Crystal & Symmetry & System & Functional & Remark & Result \\
\hline
tetragonal Pd$_{9}$TaMg$_{2}$ & P4/mmm & neutral missing Pd atom (VPd) (site 1 of 4), calculated in a cell of 24 atoms & r²SCAN+SOC & - & density of states within about 0.4 eV of the Fermi level 0.653 states/eV per atom \\
hexagonal CuNbSe$_{2}$ & P6$_{3}$mc & neutral missing Nb atom (VNb), calculated in a cell of 32 atoms & optB88-vdW & - & density of states within about 0.4 eV of the Fermi level 0.288 states/eV per atom \\
tetragonal Ga$_{2}$ZnIr$_{3}$ & P4/mmm & substitutional Cd on the Zn site (CdZn), 1 of 4 replaced & HSE & - & density of states within about 0.4 eV of the Fermi level 0.160 states/eV per atom \\
trigonal BiSn$_{8}$Ba$_{3}$ & P3m1 & substitutional Pb on the Sn site (PbSn) (next to 6 Sn), 4.17% Pb-doped & TM & - & density of states within about 0.4 eV of the Fermi level 0.468 states/eV per atom \\
tetragonal ZnFeY$_{2}$C & P4/mmm & substitutional Co on the Fe site (CoFe), 1 of 6 replaced & GGA-PBEsol & - & density of states within about 0.4 eV of the Fermi level 0.475 states/eV per atom \\
tetragonal Sc$_{5}$SbTe$_{4}$ & I4/m & neutral missing Sc atom (VSc) (next to 2 Sb and 4 Te), calculated in a cell of 30 atoms & HSE & - & density of states within about 0.4 eV of the Fermi level 0.485 states/eV per atom \\
tetragonal Pd$_{5}$FeSb & P4/mmm & neutral missing Sb atom (VSb), calculated in a cell of 28 atoms & GGA-PBEsol & - & density of states within about 0.4 eV of the Fermi level 0.677 states/eV per atom; net spin moment of the cell 0.000 μB; largest spin moment on one atom 3.419 μB \\
tetragonal AlGa$_{2}$Co$_{3}$ & P4/mmm & - & HSEsol & - & density of states within about 0.4 eV of the Fermi level 0.330 states/eV per atom \\
monoclinic GaIn$_{5}$N$_{4}$Sb$_{2}$ & Cm & substitutional As on the N site (AsN) (site 3 of 4), 25% As-doped & HSE & - & density of states within about 0.4 eV of the Fermi level 0.102 states/eV per atom \\
orthorhombic PtYSi & Pnma & substitutional Lu on the Y site (LuY), 1 of 8 replaced & optB88-vdW & - & density of states within about 0.4 eV of the Fermi level 0.405 states/eV per atom \\
ZrCo2Al & Fm-3m & Hf substituting for Zr, 1 in 8 & r²SCAN & - & density of states within about 0.4 eV of the Fermi level 0.417 states/eV per atom; spin polarisation near the Fermi level 61.02 %; net spin moment of the cell 8.002 μB; largest spin moment on one atom 0.798 μB \\
tetragonal Sn$_{2}$Ag$_{2}$La & P4/nmm & - & LAK & - & density of states within about 0.4 eV of the Fermi level 0.372 states/eV per atom \\
rhombohedral TaZr$_{3}$N$_{4}$ & R$\bar{3}$m & neutral Zr on the Ta site (ZrTa), calculated in a cell of 32 atoms & r²SCAN & - & density of states within about 0.4 eV of the Fermi level 0.330 states/eV per atom \\
tetragonal dicobalt boride & I4/mcm & substitutional P on the B site (PB), 25% P-doped & MGGAC & - & density of states within about 0.4 eV of the Fermi level 0.690 states/eV per atom; spin polarisation near the Fermi level -58.77 %; net spin moment of the cell 10.1 μB; largest spin moment on one atom 1.369 μB \\
Ba3Zn4Ge2 & C2/m & neutral Ge vacancy, 27-atom cell & HSE & doubtful: the average over energy may be far from the value at the Fermi level itself, and can even change the other way & density of states within about 0.4 eV of the Fermi level 0.514 states/eV per atom \\
cubic titanium trialuminide & - & substitutional Li on the Al site (LiAl), 1 of 24 replaced & r²SCAN & - & density of states within about 0.4 eV of the Fermi level 0.485 states/eV per atom \\
orthorhombic Sn$_{4}$IrPd$_{3}$La$_{2}$ & C222 & - & LDA & - & density of states within about 0.4 eV of the Fermi level 0.610 states/eV per atom \\
rhombohedral In$_{2}$Ti$_{2}$N & R$\bar{3}$m & neutral N self-interstitial ($\mathrm{N_{i}}$), calculated in a cell of 35 atoms & LDA & - & density of states within about 0.4 eV of the Fermi level 0.502 states/eV per atom \\
tetragonal SnAg$_{4}$Sc$_{5}$ & P4/mmm & - & r²SCAN & - & density of states within about 0.4 eV of the Fermi level 0.869 states/eV per atom \\
AgCu2MnSe4 & I-42m & S substituting for Se, 6.25% S & r²SCAN & - & density of states within about 0.4 eV of the Fermi level 0.538 states/eV per atom; spin polarisation near the Fermi level 42.60 %; net spin moment of the cell 8.155 μB; largest spin moment on one atom 3.306 μB \\
RuCo4Cu9 & P-6m2 & Au substituting for Cu (site 3 of 5), 3.7% Au & GGA-PBEsol & - & density of states within about 0.4 eV of the Fermi level 0.859 states/eV per atom; spin polarisation near the Fermi level -45.65 %; net spin moment of the cell 18.57 μB; largest spin moment on one atom 1.625 μB \\
monoclinic MgCaBa & C2/m & - & TM & - & density of states within about 0.4 eV of the Fermi level 1.259 states/eV per atom \\
hexagonal AlGaTi$_{4}$N$_{2}$ & P$\bar{6}$m2 & neutral missing Al atom (VAl), calculated in a cell of 32 atoms & r²SCAN+SOC & - & density of states within about 0.4 eV of the Fermi level 0.507 states/eV per atom \\
Ga4PBiSb2 & P-42m & - & GGA-PBEsol & - & density of states within about 0.4 eV of the Fermi level 0.079 states/eV per atom; shear modulus (Hill average) 30.73 GPa; Young's modulus (Hill average) 77.58 GPa; highest zone-centre vibration of the computed cell 300.8 cm⁻¹; energy of mixing from Ga4PBi3 and Ga4PSb3 in the P-43m structure 4.529 meV/atom; Poisson's ratio (Hill average) 0.262 \\